{"compound": "Ga7P3As4", "space_group": "Imm2", "system": "neutral V_As (site 1 of 4), 28-atom simulation cell, with respect to the elemental phases", "method": "MACE-MPA-0 (machine-learned potential)", "E_form [eV]": 2.64}
{"compound": "TiPd7", "space_group": "Fm-3m", "system": "neutral Ti_Pd (next to 10 Pd and 2 Ti), Ti-rich environment, 32 atoms per supercell", "method": "DFT (r2SCAN)", "E_form [eV]": -2.07}
{"compound": "W2TiSi2C5", "space_group": "R3m", "system": "neutral Ti-on-W antisite (site 2 of 2), 40-atom cell, from the pure elements", "method": "r²SCAN+D3(BJ)-ATM", "E_form [eV]": -1.83}
{"compound": "NbWIr6", "space_group": "P-6m2", "system": "neutral V_Ir (site 1 of 2), 24-atom simulation cell, with respect to the elemental phases", "method": "hybrid DFT (HSE06)", "remark": "doubtful: it includes the strain energy of another functional's geometry", "E_form [eV]": 3.21}
{"compound": "Ga7P6Sb", "space_group": "R3m", "system": "neutral V_P (site 4 of 6), 42-atom simulation cell, with respect to the elemental phases", "method": "DFT (LDA)", "remark": "doubtful: it includes the strain energy of another functional's geometry", "E_form [eV]": 3.63}
{"compound": "Cs2Cu3SnF12", "space_group": "R-3m", "system": "neutral Cs vacancy, 36-atom cell, from the pure elements", "method": "PET-OMat-S (machine-learned potential)", "remark": "not the ground state", "E_form [eV]": 4.96}
{"compound": "ordered LaCoGe0.5Si0.5", "space_group": "P4mm", "system": "neutral Si_i, 24-atom simulation cell, with respect to the elemental phases", "method": "DFT-PBEsol", "E_form [eV]": 1.21}
{"compound": "TiSi", "space_group": "Cmmm", "system": "neutral Ti vacancy, 32-atom cell, Ti-rich", "method": "WC", "remark": "doubtful: it includes the strain energy of another functional's geometry", "E_form [eV]": 1.64}
{"compound": "CuHgSI", "space_group": "Pna21", "system": "neutral S_i, 32-atom simulation cell, with respect to the elemental phases", "method": "r²SCAN+D4", "remark": "doubtful: it includes the strain energy of another functional's geometry", "E_form [eV]": 0.96}
{"compound": "Ti2NbCN2", "space_group": "I4mm", "system": "neutral V_N (next to 4 Nb and 2 Ti), 54-atom simulation cell, with respect to the elemental phases", "method": "optPBE-vdW", "remark": "doubtful: it includes the strain energy of another functional's geometry", "E_form [eV]": 2.35}
{"compound": "Co6ZrSi4", "space_group": "P-6m2", "system": "neutral V_Si (6-fold site), 33-atom simulation cell, with respect to the elemental phases", "method": "BLYP", "remark": "doubtful: it includes the strain energy of another functional's geometry", "E_form [eV]": 2.18}
{"compound": "TiNbCo4", "space_group": "C2/m", "system": "neutral Nb vacancy, 36-atom cell, from the pure elements", "method": "hybrid DFT (HSE06)", "remark": "doubtful: it includes the strain energy of another functional's geometry", "E_form [eV]": 2.64}